- olivine FePO4 [Pnma], at 600 K: r2SCAN+U cubic anharmonicity of the forces at classical thermal amplitudes as a percentage of the harmonic term 18, 4ph percentage of the scattering rate of heat-carrying modes 10, tunnelling contribution as a percentage of thermal conductivity 12